Simulation summary

m-HfO2, complex of Hf-site W and Hf-site Zr by PBE0 (remark: some electrons of W_Hf–Zr_Hf(-3) may be the host's own; some electrons of W_Hf(-3) may be the host's own) -> binding energy (W_Hf[3−] + Zr_Hf[0] → (W_Hf-Zr_Hf)[3−], energy released on pairing) 0.17 eV
C6H2Cl3OTl (space group C2/c), (20-1) surface, ending in Cl over TlHOCl, from the bulk band edges by HSE06 hybrid DFT -> electron affinity χ 2.06 eV
λ-NdBO3(001), O-terminated, with Nd beneath by r2SCAN meta-GGA -> surface formation energy 1.18 J m-2
Ca2GeB2O7(201) (space group P-421m), O-terminated, with O, O and B beneath by r2SCAN meta-GGA -> surface LUMO depth below the bulk conduction band minimum 0.52 eV, isotropic surface stress f (tensile positive) 0.9 N/m